First-principles data

Within DD-RSH-CAM, trigonal LiSrCuF₆ in P312, No. 149 is found to have a theoretical gap between filled and empty levels of 9.520 eV and a largest spin moment on one atom of 1.618 μB.

Sn substituting for Al in YGaAl2 in P4/mmm (1 in 16) was studied in DFT (LDA), where its density of states within about 0.4 eV of the Fermi level equals 0.359 states/eV per atom.

Neutral Ta on the Cu site in orthorhombic Rb₂CuTaS₄ in Fddd, No. 70 (relative to the pure elements, supercell of 32 atoms) was studied in hybrid DFT (HSE06) (remark: doubtful: it includes the strain energy of another functional's geometry), where its formation energy equals 0.8 eV.

A (100) slab of SrTiN₂ (~10 Å thick, outermost Ti replaced by Ge) was studied in HISS+SOC, where its theoretical band gap equals 2.3 eV.

Within HISS, Sc3CoRh2Pt6 in C2/m is found to have a net magnetic moment of 0.3 μB per atom.

Within r2SCAN+SOC, the (100) surface plane of tetragonal BaAuIn₂Si in I4mm, No. 107 (slab thickness = 9.2 Å) is found to have a work function of 3.6 eV.

Within DFT (r2SCAN), Ga substituting for W in WAs2 in C2/m (1 in 12) is found to have a density of states within about 0.4 eV of the Fermi level of 0.392 states/eV per atom.

Within DFT (r2SCAN), the (100) surface plane of tetragonal Nb₅W₄ in I4/mmm, No. 139 (slab thickness = 9.7 Å) is found to have a surface energy of 3.8 J/m².